Computed values

In2SbTe in P4/mmm (on the lattice of Sc2SbTe) was studied in WC, where its DOS near E_F (about ±0.2 eV) equals 0.266 states/eV per atom and its Fermi-surface average of v_F equals 11.64 10⁵ m/s.
the Sc-Cu-Ag compound Sc2CuAg in P4/mmm was studied in DFT-LDA (remark: doubtful), where its DOS near E_F (about ±0.2 eV) equals 0.782 states/eV per atom and its Fermi-surface average of v_F equals 3.528 10⁵ m/s.
SbRh3 in Pm-3m was studied in vdW-DF3-opt2, where its DOS near E_F (about ±0.2 eV) equals 0.581 states/eV per atom and its Fermi-surface average of v_F equals 3.259 10⁵ m/s.
Pt2S2Te4Zr in P3m1 (+2.25% biaxial strain in the (0001) plane, other dimensions held) was studied in HSE, where its DOS near E_F (about ±0.2 eV) equals 0.307 states/eV per atom.
Within AM05, the Ti-Ru-Al compound Ti2Ru3Al in P4/mmm (+2.4% biaxial strain in the (001) plane) is found to have a DOS near E_F (about ±0.2 eV) of 0.473 states/eV per atom, a strain energy per atom of 21.03 meV/atom and a ⟨σ_∥⟩ (tension positive) of 10.20 GPa.
SrZrAg2 in P4/mmm was studied in vdW-DF2, where its DOS near E_F (about ±0.2 eV) equals 1.094 states/eV per atom and its Fermi-surface average of v_F equals 2.534 10⁵ m/s.
Within GGA-PBEsol, tungsten vanadium carbide (WV2C3) in Cm is found to have a DOS near E_F (about ±0.2 eV) of 0.833 states/eV per atom, a modulus of rigidity (Hill average) of 184.6 GPa, a Young's modulus (Voigt–Reuss–Hill average) of 467.3 GPa, an unscreened plasma energy averaged over polarisation directions of 4.203 eV, an orientation-averaged ρλ product of 8.264 10⁻¹⁶ Ω m² and a Poisson's ratio (Voigt–Reuss–Hill average) of 0.266.
barium chromium fluoride (BaCrF6) in R-3m (-0.5% biaxial strain in the (0001) plane) was studied in DFT-LDA, where its DOS near E_F (about ±0.2 eV) equals 0.918 states/eV per atom, its spin polarization around the Fermi energy equals 100 % and its maximum spin magnetic moment on a single atom equals 1.857 μB.
Within optB86b-vdW, L12 Pd3Ti is found to have a DOS near E_F (about ±0.2 eV) of 0.606 states/eV per atom and a Fermi-surface average of v_F of 2.030 10⁵ m/s.
C16 Zr2Ni in I4/mcm was studied in r²SCAN, where its DOS near E_F (about ±0.2 eV) equals 0.948 states/eV per atom.
Within SG4, Cu2GeTe3 in Imm2 is found to have a DOS near E_F (about ±0.2 eV) of 0.176 states/eV per atom.
Within r²SCAN, ordered TaMo0.5W2.5 in P-4m2 is found to have a DOS near E_F (about ±0.2 eV) of 0.373 states/eV per atom.
manganese cobalt silicide (MnCoSi4) in P4/mmm (on the lattice of MnOsSi4) was studied in GGA-PBEsol, where its DOS near E_F (about ±0.2 eV) equals 0.657 states/eV per atom.
Au2SSnTe2 in P3m1 (on the lattice of In2SnSTe2) was studied in r²SCAN (remark: doubtful: this method may have relaxed the cell to another structure than the given one), where its DOS near E_F (about ±0.2 eV) equals 0.619 states/eV per atom.
Within r²SCAN, LaPd2Pt2Ag in Imm2 (on the lattice of SrPd2Pt2Ag) is found to have a DOS near E_F (about ±0.2 eV) of 0.750 states/eV per atom.
InAuSn in I4/mmm was studied in DFT-LDA, where its DOS near E_F (about ±0.2 eV) equals 0.420 states/eV per atom.